Calculated properties

| Compound | Functional | Remark | Cahill-Pohl minimum thermal conductivity at 300 K [W/(m K)] | Cahill-Pohl minimum thermal conductivity at high temperature [W/(m K)] | Longitudinal speed of sound [km/s] | Transverse speed of sound [km/s] |
|---|---|---|---|---|---|---|
| a-Zr0.58Hf0.27La0.15O1.925 | r2SCAN+rVV10 | a learned potential made the glass | 0.95 | 1.1 | 5.23 | 2.69 |